First-principles data

* silicon (100)-(2×1) with a single chlorine on each dimer atom, etch step Cl2(g) → Cl (held as an anion, near the surface but with no covalent bond to it) + Cl (on a further Si and a further Si), with the surface's Si-Si parted (the first reaction of Cl2 near the Si-Si back bond of (*Si)SiCl3; once the site has reacted with 2 Cl2; Ge in place of one of the site's Si neighbours), cell area 1.18 nm²: HSE06-D3(BJ)//r²SCAN+rVV10 (remark: not checked against measurements; includes the strain of a crowded layer) adsorption energy before reaction (negative if bound) -0.22 eV, reaction energy from the separated reactants to the product 0.74 eV
* α-quartz SiO2(0001) with 9.7 F per nm², etch step (*O)2SiF2 + COF2(g) → (*O)SiF3 + *OCOF (COF2 breaking the Si-O back bond), 1.44 nm² cell: HSE06-D3(BJ)//r²SCAN+rVV10 (remark: not checked against measurements) reactant adsorption energy (negative if bound) -0.21 eV, reaction energy from separated reactants to product 0.73 eV, reaction energy ΔE at the best site identified (product minus isolated reactants) 0.61 eV
* Si$_{0.5}$Ge$_{0.5}$(100)-2×1 capped with one H per dimer atom, etch step (*Ge)(*GeH)(*Si)SiH + H2O(g) → (*Ge)(*GeH)(*Si)Si(OH) + H2(g) (H2O replacing H), initial bond lengths at one Si site: Si–H 1.49 Å, Si–Si 2.36 Å, Si–Ge 2.40 and 2.45 Å, cell area 1.22 nm²: r²SCAN+rVV10 (remark: not checked against measurements; one random arrangement of the alloy) adsorption energy before reaction (negative if bound) -0.25 eV, E$_{rxn}$, isolated reactants to isolated products -0.62 eV, ΔE from separated reactants to adsorbed products, prior to desorption -0.68 eV, desorption energy of the product molecule 0.06 eV